Calculated properties

With DFT-r2SCAN, we obtain for a Ga atom (bonded to 4 O and 1 H; to 4 O without the defect; 1.78 Å from the defect) at an O vacancy holding two H (charge +2; as one H on metal and a hydroxyl; the missing O was bonded to 2 Ga and 1 Zn; nearest metals Ga at 1.8 Å, Ga at 1.9 Å, Zn at 2.1 Å, Ga at 2.5 Å and Ga at 3.7 Å) in amorphous 2:1:1 indium-gallium-zinc oxide (remark: such values missed their lab check; a learned potential made the glass) a ⁷¹Ga quadrupole coupling constant (C_Q) of 17.8 MHz and an asymmetry parameter η of the electric field gradient tensor of 0.20.

Calculations on an O atom (bonded to 1 In and 2 Ga; to 2 In and 2 Ga without the defect; 3.39 Å from the defect) at interstitial H (charge +1; as a hydroxyl; nearest metals In at 2.7 Å, In at 2.7 Å, In at 2.7 Å, Ga at 3.0 Å and In at 3.3 Å) in amorphous In-Ga oxide (In:Ga = 1:1) with DFT-r2SCAN (remark: not checked against measurements; a learned potential made the glass; without the cell's charged background, about 0.2 eV higher per unit of positive charge; with the core hole its sign may differ) yield an O 1s binding energy shift in the initial-state approximation, relative to the O mean in the pristine film of 0.37 eV and an initial-state chemical shift of the O 1s XPS binding energy from the same atom's defect-free value of 0.34 eV.

Calculations on wz-ZnO:Li,Sc with 4.17% Li and 4.17% Sc as percentages of all cation sites (σ = 0, monodomain, single SQS configuration, Zn₄₄Li₂Sc₂O₄₈) with DFT (LDA) (remark: not checked against measurements) yield an e33 of 1.37 C/m2, an e31 of -0.67 C/m2, an e15 of -0.51 C/m2 and a piezoelectric stress constant e31,f of a clamped thin film of -1.42 C/m2.

Calculations on a surface N atom (bonded to H and 3 Ga; level with the adsorbate-free surface's top heavy atom) beside reacted HBr (split into Br (on Ga) and H (on N)) on clean (101̄0) surface of GaN (surface concentration Γ = 1.01 nm⁻²) with r2SCAN on r2SCAN+rVV10 geometries (remark: other products may be lower) yield a N Bader charge (ground state) of -1.50 e and a Bader charge of N with the core hole (hole charge included) of -1.33 e.

With rev-vdW-DF2, we obtain for aniline adsorbed on bare β-Mo2N(001) (molecular adsorption, coverage 0.69 nm⁻²) (remark: the same calculation in r2SCAN+rVV10 missed its lab check; the surface is metastable, as it has a lower form) an E_slab+ads − E_slab − E_ads,free of -2.37 eV.

With r2SCAN+rVV10, we obtain for the band of the Si-O stretch of OH bonded to Si (mixed with the motion of the slab's own bonds; one mode per cell) at the reacting site before the step O-H* + O-SiCl3* → (O)2SiCl2* + HCl (earlier: SiCl4 binds at O-H and loses Cl as HCl) on amorphous SiO₂ surface with 4.1 OH groups per nm² (cell area 1.5 nm²) (remark: not checked against measurements; one small patch, and a learned potential made the glass) an out-of-plane IR intensity per cell of 5.4 km/mol.

With optB86b-vdW on r2SCAN geometries, we obtain for the Ru_W defect in WN (Pm3̄m, #221) (remark: not checked against measurements) an E_sol(Ru), μ_Ru = E_bulk(Ru), μ_W = E_bulk(W) of 1.44 eV.

With DFT-PBEsol, we obtain for D024 TiPd₃ (P6₃/mmc, #194) (r2SCAN-optimized geometry) an a-axis ρ₀λ figure of merit in the constant-mean-free-path approximation of 48.4 ×10⁻¹⁶ Ω m², a resistivity–mean free path product for transport along c, constant-λ approximation of 31.0 ×10⁻¹⁶ Ω m² and a ρλ (constant λ, from direction-averaged σ) of 40.8 ×10⁻¹⁶ Ω m².

With DFT-r2SCAN, we obtain for an O atom (bonded to 2 In, 1 Ga and 1 Zn; 2.61 Å from the defect) at interstitial H (charge -1; as a hydroxyl; nearest metals In at 2.5 Å, In at 2.7 Å, Ga at 2.9 Å, In at 3.0 Å and Ga at 3.0 Å) in underdense amorphous InGaZnO₄ of density 5.53 g/cm³ (remark: not checked against measurements; a learned potential made the glass; it may ionize in a larger cell; metals trap two of the electrons, and in HSE06 such forms are almost never as stable as charge +1; without the cell's charged background, about 0.2 eV higher per unit of positive charge; with the core hole its sign may differ) an O 1s binding energy shift in the initial-state approximation, relative to the O mean in the pristine film of -0.41 eV and an initial-state chemical shift of the O 1s XPS binding energy from the same atom's defect-free value of 0.00 eV.

With PBE0-D3(BJ)//ωB97X-D3(BJ), we obtain for gaseous TaCl(OH)⁺ (triplet, cation of: chloro(hydroxo)tantalum) (remark: the singlet is spin-contaminated, so the true gap is probably about twice this) a singlet–triplet electronic energy gap (ES − ET) of 0.18 eV.

Calculations on the aqueous cleavage of the Si-Cl bond of Si(SiH3)3-Cl (a cluster model of silicon after a halogen's etch) by water (helped by NH4⁺) (3 further explicit waters, etchant at 1 mol/L, direct path with no adduct) with r2SCAN-D4/SMD//B3LYP-D4 (remark: this method missed its lab check) yield a Gibbs free energy barrier at 25 °C (largest rise from the reactants or any preceding minimum) of 43.9 kJ/mol and a log10 of the pseudo-first-order Eyring rate constant per bond in s⁻¹ at 25 °C and 1 mol/L etchant of 5.1.

Calculations on the vapor-phase conversion of MoCl₄ into Mo(SiH₃)₂Cl₄ via Si₂H₆ oxidative addition with r2SCAN-D4 on a saddle from the learned potential OrbMol-v2 (remark: not checked against measurements; DFT didn't confirm this saddle) yield an electronic energy of the transition structure in step 2 of the 2-step singlet mechanism referenced to the isolated reactants of 95.9 kJ/mol.